Relaxed structures from a DFT study of Ge at the Σ5 (210)[001] symmetric tilt grain boundary in fcc Rh

They can include metastable forms and reference structures, such as a clean host or a free molecule. Learned potentials proposed many of the starting structures, and made any amorphous part.

A periodic cell (GeRh149), relaxed in r2SCAN with the first 25 atoms held:
150
Lattice="9.5015 -4.2492 0 0 8.4984 0 0 0 26.248" pbc="T T T"
Rh 6.651 -1.635 1.146
Rh 0.95 2.614 1.146
Rh 4.751 2.614 1.146
Rh 8.551 2.614 1.146
Rh 2.85 6.863 1.146
Rh 8.551 -3.368 1.787
Rh 2.85 0.881 1.787
Rh 6.651 0.881 1.787
Rh 0.95 5.13 1.787
Rh 4.751 5.13 1.787
Rh 8.551 -3.421 24.378
Rh 2.85 0.828 24.378
Rh 6.651 0.828 24.378
Rh 0.95 5.077 24.378
Rh 4.751 5.077 24.378
Rh 6.651 -1.704 25.025
Rh 0.95 2.545 25.025
Rh 4.751 2.545 25.025
Rh 8.551 2.545 25.025
Rh 2.85 6.794 25.025
Rh 0.95 0.021 26.214
Rh 4.751 0.021 26.214
Rh 8.551 0.021 26.214
Rh 2.85 4.27 26.214
Rh 6.651 4.27 26.214
Rh 4.75 -0.819 2.694
Rh 8.552 -0.82 2.696
Rh 2.851 3.43 2.696
Rh 6.652 3.43 2.695
Rh 0.95 7.678 2.695
Rh 6.651 -2.541 3.58
Rh 0.95 1.707 3.58
Rh 4.75 1.708 3.58
Rh 8.551 1.706 3.58
Rh 2.85 5.956 3.58
Rh 2.85 0.022 4.38
Rh 6.65 0.022 4.381
Rh 0.95 4.269 4.387
Rh 4.751 4.272 4.381
Rh 8.551 4.271 4.38
Rh 4.75 -1.683 5.25
Rh 6.651 2.566 5.25
Rh 0.95 6.815 5.25
Rh 8.55 -1.684 5.252
Rh 2.85 2.566 5.252
Rh 0.95 0.87 6.131
Rh 4.749 0.871 6.13
Rh 8.552 0.868 6.132
Rh 2.851 5.117 6.133
Rh 6.653 5.12 6.13
Rh 2.849 -0.82 6.917
Rh 6.649 -0.819 6.92
Rh 0.95 3.426 6.927
Rh 4.753 3.43 6.919
Rh 8.553 3.429 6.917
Rh 8.554 -2.518 7.806
Rh 2.849 1.731 7.805
Rh 6.653 1.732 7.797
Rh 0.951 5.98 7.798
Rh 4.75 5.98 7.797
Rh 0.95 0.03 8.674
Rh 4.746 0.028 8.667
Rh 8.553 0.023 8.674
Rh 2.85 4.272 8.675
Rh 6.657 4.278 8.667
Rh 6.65 -1.656 9.464
Rh 0.951 2.586 9.487
Rh 4.752 2.594 9.464
Rh 8.555 2.593 9.463
Rh 2.847 6.842 9.463
Rh 6.649 0.868 10.346
Rh 4.753 5.118 10.346
Rh 8.559 -3.383 10.372
Rh 2.842 0.866 10.371
Rh 0.95 5.108 10.354
Rh 4.75 -0.833 11.253
Rh 8.549 -0.836 11.269
Rh 2.854 3.414 11.268
Rh 6.652 3.416 11.252
Rh 0.95 7.661 11.261
Rh 6.648 -2.549 11.896
Rh 4.754 1.701 11.896
Rh 8.55 1.688 11.896
Rh 2.852 5.937 11.896
Rh 0.951 1.674 12
Rh 2.874 -0.027 13.059
Rh 6.639 -0.012 13.078
Rh 0.951 4.248 13.072
Rh 4.764 4.237 13.079
Rh 8.529 4.221 13.059
Rh 6.639 -2.585 14.262
Ge 0.948 1.713 14.345
Rh 4.76 1.663 14.262
Rh 8.537 1.668 14.267
Rh 2.863 5.917 14.267
Rh 4.755 -0.855 14.909
Rh 8.539 -0.857 14.884
Rh 2.862 3.392 14.885
Rh 6.648 3.394 14.909
Rh 0.95 7.625 14.902
Rh 8.557 -3.418 15.776
Rh 2.842 0.832 15.775
Rh 6.643 0.849 15.822
Rh 0.949 5.079 15.807
Rh 4.758 5.098 15.822
Rh 6.656 -1.696 16.695
Rh 0.949 2.57 16.699
Rh 4.745 2.554 16.695
Rh 8.553 2.563 16.696
Rh 2.848 6.813 16.696
Rh 0.95 -0.003 17.482
Rh 4.756 -0.011 17.509
Rh 8.547 -0.011 17.49
Rh 2.854 4.238 17.489
Rh 6.645 4.239 17.509
Rh 8.553 -2.556 18.359
Rh 2.847 1.694 18.359
Rh 6.654 1.697 18.37
Rh 0.95 5.943 18.363
Rh 4.747 5.946 18.371
Rh 2.849 -0.857 19.246
Rh 6.648 -0.859 19.24
Rh 4.753 3.39 19.24
Rh 8.553 3.392 19.246
Rh 0.949 3.392 19.255
Rh 0.95 0.83 20.028
Rh 4.75 0.828 20.036
Rh 8.55 0.827 20.03
Rh 2.852 5.076 20.03
Rh 6.651 5.077 20.036
Rh 4.75 -1.727 20.919
Rh 8.548 -1.727 20.914
Rh 2.854 2.522 20.913
Rh 6.652 2.523 20.919
Rh 0.95 6.772 20.915
Rh 2.85 -0.026 21.786
Rh 6.651 -0.027 21.785
Rh 0.95 4.221 21.782
Rh 4.75 4.223 21.785
Rh 8.551 4.224 21.786
Rh 6.65 -2.593 22.583
Rh 0.95 1.653 22.584
Rh 4.751 1.656 22.583
Rh 8.552 1.656 22.582
Rh 2.85 5.905 22.582
Rh 4.751 -0.869 23.474
Rh 8.552 -0.87 23.471
Rh 2.851 3.379 23.471
Rh 6.651 3.38 23.473
Rh 0.95 7.629 23.473

A periodic cell (GeRh149), relaxed in r2SCAN with the first 25 atoms held:
150
Lattice="9.5015 -4.2492 0 0 8.4984 0 0 0 26.248" pbc="T T T"
Rh 6.651 -1.635 1.146
Rh 0.95 2.614 1.146
Rh 4.751 2.614 1.146
Rh 8.551 2.614 1.146
Rh 2.85 6.863 1.146
Rh 8.551 -3.368 1.787
Rh 2.85 0.881 1.787
Rh 6.651 0.881 1.787
Rh 0.95 5.13 1.787
Rh 4.751 5.13 1.787
Rh 8.551 -3.421 24.378
Rh 2.85 0.828 24.378
Rh 6.651 0.828 24.378
Rh 0.95 5.077 24.378
Rh 4.751 5.077 24.378
Rh 6.651 -1.704 25.025
Rh 0.95 2.545 25.025
Rh 4.751 2.545 25.025
Rh 8.551 2.545 25.025
Rh 2.85 6.794 25.025
Rh 0.95 0.021 26.214
Rh 4.751 0.021 26.214
Rh 8.551 0.021 26.214
Rh 2.85 4.27 26.214
Rh 6.651 4.27 26.214
Rh 4.751 -0.815 2.694
Rh 8.552 -0.816 2.696
Rh 2.85 3.433 2.696
Rh 6.651 3.435 2.694
Rh 0.95 7.682 2.695
Rh 6.65 -2.535 3.58
Rh 0.95 1.711 3.578
Rh 4.751 1.714 3.58
Rh 8.552 1.713 3.58
Rh 2.849 5.962 3.58
Rh 2.85 0.032 4.381
Rh 6.651 0.03 4.382
Rh 0.95 4.278 4.385
Rh 4.75 4.28 4.382
Rh 8.551 4.28 4.382
Rh 4.749 -1.672 5.248
Rh 6.651 2.577 5.248
Rh 8.548 -1.673 5.254
Rh 2.853 2.576 5.254
Rh 0.95 6.827 5.252
Rh 0.951 0.886 6.135
Rh 4.75 0.884 6.127
Rh 8.551 0.883 6.133
Rh 2.851 5.132 6.132
Rh 6.652 5.133 6.127
Rh 2.848 -0.802 6.919
Rh 6.648 -0.805 6.925
Rh 0.949 3.446 6.911
Rh 4.753 3.445 6.924
Rh 8.553 3.447 6.919
Rh 8.554 -2.504 7.808
Rh 2.848 1.746 7.808
Rh 6.655 1.749 7.795
Rh 0.95 5.996 7.804
Rh 4.747 5.997 7.795
Rh 0.95 0.049 8.685
Rh 4.756 0.04 8.656
Rh 8.547 0.041 8.674
Rh 2.854 4.29 8.674
Rh 6.646 4.29 8.656
Rh 6.656 -1.646 9.469
Rh 0.95 2.621 9.466
Rh 4.746 2.604 9.469
Rh 8.553 2.614 9.467
Rh 2.848 6.863 9.467
Rh 6.642 0.895 10.342
Rh 4.76 5.145 10.341
Rh 8.557 -3.372 10.394
Rh 2.843 0.878 10.394
Rh 0.95 5.127 10.36
Rh 4.755 -0.811 11.255
Rh 8.534 -0.812 11.275
Rh 2.868 3.438 11.273
Rh 6.646 3.437 11.255
Rh 0.95 7.669 11.264
Ge 0.951 1.769 11.823
Rh 6.638 -2.531 11.909
Rh 4.764 1.717 11.909
Rh 8.537 1.718 11.902
Rh 2.865 5.967 11.902
Rh 2.877 -0.036 13.119
Rh 6.639 -0.013 13.099
Rh 0.952 4.224 13.099
Rh 4.765 4.237 13.098
Rh 8.526 4.214 13.118
Rh 0.949 1.631 14.167
Rh 6.648 -2.602 14.275
Rh 4.752 1.648 14.275
Rh 8.55 1.635 14.271
Rh 2.851 5.885 14.271
Rh 4.751 -0.877 14.912
Rh 8.548 -0.879 14.898
Rh 2.855 3.37 14.897
Rh 6.652 3.373 14.912
Rh 0.95 7.619 14.901
Rh 8.56 -3.429 15.794
Rh 2.84 0.821 15.794
Rh 6.649 0.822 15.819
Rh 0.95 5.062 15.81
Rh 4.752 5.071 15.82
Rh 6.65 -1.705 16.701
Rh 0.95 2.536 16.679
Rh 4.751 2.544 16.701
Rh 8.555 2.543 16.7
Rh 2.846 6.793 16.7
Rh 0.95 -0.021 17.491
Rh 4.746 -0.022 17.498
Rh 8.553 -0.027 17.492
Rh 2.849 4.222 17.492
Rh 6.657 4.228 17.498
Rh 8.554 -2.57 18.362
Rh 2.847 1.679 18.362
Rh 6.652 1.68 18.369
Rh 0.95 5.928 18.368
Rh 4.75 5.93 18.369
Rh 2.849 -0.874 19.247
Rh 6.649 -0.873 19.245
Rh 0.95 3.373 19.238
Rh 4.753 3.376 19.245
Rh 8.552 3.375 19.247
Rh 0.95 0.814 20.032
Rh 4.749 0.815 20.033
Rh 8.551 0.812 20.031
Rh 2.851 5.062 20.03
Rh 6.653 5.064 20.034
Rh 4.751 -1.737 20.918
Rh 8.551 -1.738 20.916
Rh 2.851 2.511 20.916
Rh 6.652 2.512 20.917
Rh 0.951 6.761 20.917
Rh 2.85 -0.034 21.787
Rh 6.65 -0.034 21.786
Rh 0.95 4.213 21.78
Rh 4.751 4.215 21.786
Rh 8.552 4.215 21.787
Rh 6.651 -2.599 22.583
Rh 0.95 1.649 22.582
Rh 8.552 1.649 22.582
Rh 4.751 1.65 22.583
Rh 2.851 5.898 22.582
Rh 4.751 -0.873 23.473
Rh 8.552 -0.873 23.471
Rh 2.851 3.376 23.471
Rh 6.652 3.376 23.472
Rh 0.95 7.624 23.472

A periodic cell (GeRh150), relaxed in r2SCAN with the first 25 atoms held:
151
Lattice="9.5015 -4.2492 0 0 8.4984 0 0 0 26.248" pbc="T T T"
Rh 6.651 -1.635 1.146
Rh 0.95 2.614 1.146
Rh 4.751 2.614 1.146
Rh 8.551 2.614 1.146
Rh 2.85 6.863 1.146
Rh 8.551 -3.368 1.787
Rh 2.85 0.881 1.787
Rh 6.651 0.881 1.787
Rh 0.95 5.13 1.787
Rh 4.751 5.13 1.787
Rh 8.551 -3.421 24.378
Rh 2.85 0.828 24.378
Rh 6.651 0.828 24.378
Rh 0.95 5.077 24.378
Rh 4.751 5.077 24.378
Rh 6.651 -1.704 25.025
Rh 0.95 2.545 25.025
Rh 4.751 2.545 25.025
Rh 8.551 2.545 25.025
Rh 2.85 6.794 25.025
Rh 0.95 0.021 26.214
Rh 4.751 0.021 26.214
Rh 8.551 0.021 26.214
Rh 2.85 4.27 26.214
Rh 6.651 4.27 26.214
Rh 4.75 -0.818 2.681
Rh 8.552 -0.819 2.681
Rh 2.852 3.431 2.681
Rh 6.651 3.433 2.681
Rh 0.95 7.683 2.681
Rh 6.649 -2.543 3.567
Rh 0.951 1.706 3.566
Rh 4.751 1.707 3.563
Rh 8.551 1.709 3.558
Rh 2.849 5.956 3.563
Rh 2.852 0.023 4.364
Rh 6.65 0.023 4.356
Rh 0.95 4.272 4.356
Rh 4.748 4.273 4.364
Rh 8.551 4.273 4.364
Rh 4.749 -1.683 5.226
Rh 8.551 -1.684 5.225
Rh 2.852 2.566 5.226
Rh 6.65 2.571 5.224
Rh 0.95 6.821 5.223
Rh 0.95 0.871 6.105
Rh 4.755 0.872 6.096
Rh 8.552 0.882 6.07
Rh 2.847 5.122 6.096
Rh 6.652 5.12 6.105
Rh 2.849 -0.816 6.891
Rh 6.651 -0.817 6.878
Rh 0.95 3.433 6.878
Rh 4.752 3.433 6.891
Rh 8.552 3.432 6.891
Rh 8.552 -2.518 7.77
Rh 2.855 1.731 7.76
Rh 6.654 1.739 7.76
Rh 0.948 5.988 7.76
Rh 4.747 5.98 7.761
Rh 0.948 0.028 8.641
Rh 4.76 0.026 8.617
Rh 8.552 0.045 8.562
Rh 2.843 4.276 8.617
Rh 6.654 4.278 8.642
Rh 6.64 -1.658 9.41
Rh 0.961 2.591 9.41
Rh 4.755 2.588 9.432
Rh 8.551 2.591 9.441
Rh 2.847 6.837 9.432
Rh 8.551 -3.393 10.323
Rh 2.883 0.853 10.281
Rh 6.641 0.878 10.303
Rh 0.961 5.128 10.303
Rh 4.718 5.101 10.281
Rh 8.552 -0.771 11.04
Rh 4.732 -0.834 11.21
Rh 2.87 3.415 11.21
Rh 6.639 3.396 11.223
Rh 0.964 7.646 11.222
Rh 6.539 -2.583 11.857
Rh 1.063 1.666 11.857
Rh 4.748 1.688 11.889
Rh 8.552 1.696 11.893
Rh 2.854 5.938 11.89
Ge 8.552 -1.871 13.071
Rh 2.857 -0.025 13.086
Rh 6.598 0.008 13.083
Rh 8.555 4.147 13.101
Rh 4.747 4.223 13.088
Rh 1.006 4.258 13.082
Rh 6.561 -2.633 14.315
Rh 1.041 1.615 14.316
Rh 4.747 1.639 14.281
Rh 8.552 1.644 14.277
Rh 2.854 5.887 14.281
Rh 6.64 3.353 14.945
Rh 0.964 7.602 14.945
Rh 4.736 -0.879 14.952
Rh 2.867 3.37 14.953
Rh 8.553 -0.822 15.129
Rh 8.551 -3.441 15.848
Rh 2.881 0.807 15.878
Rh 6.642 0.832 15.861
Rh 0.961 5.082 15.862
Rh 4.722 5.057 15.878
Rh 4.753 2.539 16.731
Rh 8.551 2.54 16.726
Rh 2.849 6.788 16.731
Rh 6.64 -1.708 16.756
Rh 0.962 2.541 16.756
Rh 0.95 -0.024 17.526
Rh 4.759 -0.024 17.546
Rh 2.844 4.226 17.546
Rh 6.652 4.226 17.526
Rh 8.552 -0.005 17.605
Rh 8.552 -2.57 18.399
Rh 2.855 1.679 18.405
Rh 6.653 1.687 18.406
Rh 0.949 5.936 18.407
Rh 4.747 5.928 18.405
Rh 2.85 -0.871 19.274
Rh 6.651 -0.87 19.287
Rh 0.951 3.379 19.286
Rh 4.751 3.379 19.274
Rh 8.552 3.378 19.275
Rh 0.951 0.815 20.059
Rh 4.755 0.816 20.067
Rh 8.552 0.827 20.094
Rh 2.847 5.066 20.067
Rh 6.652 5.064 20.059
Rh 4.75 -1.737 20.941
Rh 8.552 -1.738 20.944
Rh 2.853 2.512 20.941
Rh 6.651 2.517 20.944
Rh 0.951 6.767 20.944
Rh 2.852 -0.034 21.803
Rh 6.651 -0.034 21.811
Rh 0.951 4.215 21.811
Rh 4.749 4.216 21.803
Rh 8.551 4.216 21.803
Rh 6.65 -2.601 22.597
Rh 0.952 1.648 22.597
Rh 4.753 1.65 22.599
Rh 8.552 1.652 22.605
Rh 2.85 5.899 22.599
Rh 4.75 -0.872 23.487
Rh 8.552 -0.872 23.487
Rh 2.852 3.377 23.486
Rh 6.652 3.379 23.487
Rh 0.951 7.629 23.488

A periodic cell (GeRh149), relaxed in r2SCAN with the first 25 atoms held:
150
Lattice="9.5015 -4.2492 0 0 8.4984 0 0 0 26.248" pbc="T T T"
Rh 6.651 -1.635 1.146
Rh 0.95 2.614 1.146
Rh 4.751 2.614 1.146
Rh 8.551 2.614 1.146
Rh 2.85 6.863 1.146
Rh 8.551 -3.368 1.787
Rh 2.85 0.881 1.787
Rh 6.651 0.881 1.787
Rh 0.95 5.13 1.787
Rh 4.751 5.13 1.787
Rh 8.551 -3.421 24.378
Rh 2.85 0.828 24.378
Rh 6.651 0.828 24.378
Rh 0.95 5.077 24.378
Rh 4.751 5.077 24.378
Rh 6.651 -1.704 25.025
Rh 0.95 2.545 25.025
Rh 4.751 2.545 25.025
Rh 8.551 2.545 25.025
Rh 2.85 6.794 25.025
Rh 0.95 0.021 26.214
Rh 4.751 0.021 26.214
Rh 8.551 0.021 26.214
Rh 2.85 4.27 26.214
Rh 6.651 4.27 26.214
Rh 4.751 -0.817 2.692
Rh 8.551 -0.818 2.689
Rh 2.851 3.432 2.692
Rh 6.651 3.432 2.692
Rh 0.95 7.681 2.692
Rh 6.651 -2.539 3.578
Rh 0.949 1.71 3.578
Rh 4.751 1.71 3.578
Rh 8.551 1.71 3.58
Rh 2.85 5.959 3.578
Rh 2.85 0.027 4.376
Rh 6.649 0.027 4.374
Rh 0.951 4.276 4.374
Rh 4.75 4.276 4.377
Rh 8.551 4.277 4.379
Rh 4.751 -1.677 5.244
Rh 8.551 -1.675 5.248
Rh 2.849 2.572 5.244
Rh 6.648 2.571 5.246
Rh 0.952 6.82 5.246
Rh 0.951 0.876 6.128
Rh 4.748 0.876 6.132
Rh 8.551 0.88 6.112
Rh 2.853 5.125 6.132
Rh 6.651 5.125 6.128
Rh 2.848 -0.815 6.909
Rh 6.652 -0.81 6.912
Rh 0.949 3.44 6.912
Rh 4.753 3.434 6.909
Rh 8.551 3.432 6.912
Rh 8.552 -2.514 7.789
Rh 2.853 1.737 7.791
Rh 6.651 1.73 7.798
Rh 0.951 5.979 7.797
Rh 4.748 5.986 7.791
Rh 0.956 0.026 8.666
Rh 4.745 0.032 8.664
Rh 8.551 0.027 8.674
Rh 2.856 4.281 8.664
Rh 6.645 4.276 8.666
Rh 6.65 -1.65 9.447
Rh 0.951 2.599 9.447
Rh 4.748 2.606 9.464
Rh 8.552 2.588 9.462
Rh 2.853 6.855 9.464
Rh 8.551 -3.395 10.324
Rh 2.845 0.88 10.351
Rh 6.652 0.865 10.355
Rh 0.949 5.114 10.355
Rh 4.756 5.129 10.351
Rh 4.747 -0.826 11.26
Rh 2.855 3.423 11.259
Rh 6.654 3.43 11.265
Rh 0.948 7.679 11.264
Ge 8.552 -0.799 11.377
Rh 6.686 -2.51 11.892
Rh 0.917 1.738 11.891
Rh 4.746 1.707 11.901
Rh 8.552 1.71 11.904
Rh 2.856 5.956 11.901
Rh 2.842 -0.006 13.096
Rh 6.632 -0.022 13.091
Rh 0.97 4.226 13.091
Rh 4.761 4.243 13.096
Rh 8.553 4.261 13.098
Rh 6.652 -2.603 14.277
Rh 0.948 1.646 14.277
Rh 4.748 1.655 14.271
Rh 8.551 1.654 14.274
Rh 2.852 5.904 14.271
Rh 4.748 -0.871 14.909
Rh 8.552 -0.867 14.923
Rh 2.854 3.378 14.909
Rh 6.654 3.377 14.906
Rh 0.949 7.626 14.906
Rh 8.551 -3.42 15.821
Rh 2.848 0.829 15.818
Rh 6.648 0.828 15.82
Rh 0.952 5.077 15.821
Rh 4.753 5.078 15.817
Rh 6.648 -1.698 16.706
Rh 8.551 2.548 16.706
Rh 0.953 2.551 16.706
Rh 4.751 2.55 16.706
Rh 2.849 6.8 16.706
Rh 0.95 -0.017 17.503
Rh 4.75 -0.016 17.501
Rh 8.552 -0.017 17.505
Rh 2.853 4.233 17.501
Rh 6.652 4.233 17.502
Rh 8.551 -2.562 18.373
Rh 2.851 1.686 18.374
Rh 6.65 1.686 18.373
Rh 0.95 5.935 18.373
Rh 4.75 5.935 18.374
Rh 2.851 -0.868 19.253
Rh 6.651 -0.868 19.253
Rh 0.95 3.381 19.253
Rh 4.75 3.381 19.253
Rh 8.551 3.381 19.251
Rh 0.951 0.819 20.038
Rh 4.751 0.819 20.038
Rh 8.552 0.819 20.038
Rh 2.851 5.068 20.038
Rh 6.651 5.068 20.038
Rh 4.751 -1.733 20.922
Rh 8.552 -1.733 20.923
Rh 2.85 2.516 20.922
Rh 6.652 2.516 20.921
Rh 0.95 6.765 20.922
Rh 2.85 -0.032 21.79
Rh 6.651 -0.031 21.79
Rh 0.95 4.218 21.79
Rh 4.751 4.218 21.79
Rh 8.551 4.218 21.79
Rh 6.651 -2.598 22.585
Rh 0.95 1.652 22.585
Rh 4.751 1.651 22.585
Rh 8.552 1.651 22.585
Rh 2.851 5.901 22.585
Rh 4.751 -0.871 23.475
Rh 8.552 -0.871 23.475
Rh 2.851 3.377 23.475
Rh 6.651 3.377 23.475
Rh 0.95 7.627 23.475

A periodic cell (GeRh149), relaxed in r2SCAN with the first 25 atoms held:
150
Lattice="9.5015 -4.2492 0 0 8.4984 0 0 0 26.248" pbc="T T T"
Rh 6.651 -1.635 1.146
Rh 0.95 2.614 1.146
Rh 4.751 2.614 1.146
Rh 8.551 2.614 1.146
Rh 2.85 6.863 1.146
Rh 8.551 -3.368 1.787
Rh 2.85 0.881 1.787
Rh 6.651 0.881 1.787
Rh 0.95 5.13 1.787
Rh 4.751 5.13 1.787
Rh 8.551 -3.421 24.378
Rh 2.85 0.828 24.378
Rh 6.651 0.828 24.378
Rh 0.95 5.077 24.378
Rh 4.751 5.077 24.378
Rh 6.651 -1.704 25.025
Rh 0.95 2.545 25.025
Rh 4.751 2.545 25.025
Rh 8.551 2.545 25.025
Rh 2.85 6.794 25.025
Rh 0.95 0.021 26.214
Rh 4.751 0.021 26.214
Rh 8.551 0.021 26.214
Rh 2.85 4.27 26.214
Rh 6.651 4.27 26.214
Rh 4.751 -0.818 2.692
Rh 8.551 -0.818 2.692
Rh 2.851 3.431 2.692
Rh 6.651 3.431 2.693
Rh 0.95 7.68 2.693
Rh 6.651 -2.541 3.578
Rh 0.95 1.709 3.578
Rh 4.75 1.708 3.577
Rh 8.551 1.708 3.578
Rh 2.85 5.958 3.577
Rh 2.85 0.024 4.377
Rh 6.651 0.024 4.377
Rh 0.95 4.274 4.377
Rh 4.75 4.273 4.377
Rh 8.551 4.274 4.377
Rh 4.751 -1.681 5.245
Rh 8.551 -1.68 5.245
Rh 2.849 2.569 5.245
Rh 6.651 2.568 5.246
Rh 0.949 6.818 5.246
Rh 0.95 0.873 6.125
Rh 4.751 0.873 6.125
Rh 8.551 0.873 6.125
Rh 2.85 5.122 6.125
Rh 6.651 5.122 6.125
Rh 2.851 -0.816 6.911
Rh 6.651 -0.817 6.912
Rh 0.95 3.433 6.912
Rh 4.75 3.433 6.911
Rh 8.551 3.433 6.913
Rh 8.552 -2.514 7.793
Rh 2.852 1.735 7.792
Rh 6.651 1.735 7.793
Rh 0.951 5.984 7.793
Rh 4.75 5.984 7.792
Rh 0.95 0.031 8.662
Rh 4.75 0.032 8.664
Rh 8.552 0.03 8.661
Rh 2.852 4.281 8.664
Rh 6.652 4.28 8.662
Rh 6.647 -1.651 9.458
Rh 0.953 2.598 9.458
Rh 4.752 2.597 9.458
Rh 8.551 2.594 9.458
Rh 2.849 6.846 9.458
Rh 8.551 -3.378 10.343
Rh 2.849 0.872 10.347
Rh 6.649 0.87 10.347
Rh 0.952 5.12 10.347
Rh 4.751 5.121 10.347
Rh 8.552 -0.828 11.241
Rh 4.747 -0.831 11.257
Rh 2.854 3.418 11.256
Rh 6.652 3.416 11.257
Rh 0.949 7.665 11.257
Rh 6.652 -2.56 11.889
Rh 0.949 1.69 11.889
Rh 4.748 1.704 11.899
Rh 8.551 1.702 11.897
Rh 2.852 5.953 11.9
Rh 2.84 -0.002 13.078
Rh 6.632 -0.03 13.084
Rh 0.972 4.219 13.085
Rh 4.764 4.245 13.079
Rh 8.552 4.264 13.073
Rh 6.686 -2.551 14.277
Rh 0.916 1.697 14.278
Rh 4.746 1.658 14.268
Rh 8.551 1.664 14.266
Rh 2.855 5.907 14.268
Ge 8.551 -0.837 14.778
Rh 4.746 -0.865 14.906
Rh 2.857 3.384 14.908
Rh 6.655 3.392 14.897
Rh 0.948 7.641 14.898
Rh 8.551 -3.439 15.841
Rh 2.844 0.838 15.813
Rh 6.653 0.822 15.812
Rh 0.948 5.071 15.811
Rh 4.758 5.088 15.814
Rh 6.65 -1.696 16.72
Rh 8.552 2.542 16.702
Rh 0.951 2.553 16.719
Rh 4.749 2.561 16.7
Rh 2.853 6.81 16.7
Rh 0.957 -0.021 17.498
Rh 4.745 -0.014 17.501
Rh 8.551 -0.021 17.491
Rh 2.857 4.234 17.501
Rh 6.645 4.228 17.498
Rh 8.552 -2.563 18.377
Rh 2.853 1.689 18.375
Rh 6.65 1.681 18.368
Rh 0.951 5.931 18.368
Rh 4.748 5.939 18.375
Rh 2.849 -0.867 19.256
Rh 6.652 -0.861 19.253
Rh 0.949 3.389 19.253
Rh 4.752 3.383 19.255
Rh 8.551 3.38 19.253
Rh 0.951 0.822 20.035
Rh 4.748 0.822 20.031
Rh 2.854 5.072 20.031
Rh 6.651 5.072 20.035
Rh 8.552 0.826 20.05
Rh 4.751 -1.73 20.924
Rh 8.552 -1.728 20.919
Rh 2.85 2.52 20.924
Rh 6.649 2.518 20.921
Rh 0.953 6.768 20.921
Rh 2.851 -0.029 21.791
Rh 6.65 -0.029 21.794
Rh 0.951 4.22 21.793
Rh 4.75 4.22 21.791
Rh 8.551 4.221 21.789
Rh 6.651 -2.596 22.584
Rh 0.95 1.654 22.585
Rh 4.751 1.653 22.584
Rh 8.552 1.653 22.582
Rh 2.85 5.902 22.585
Rh 4.751 -0.87 23.476
Rh 8.552 -0.871 23.478
Rh 2.851 3.378 23.475
Rh 6.652 3.379 23.475
Rh 0.95 7.628 23.476
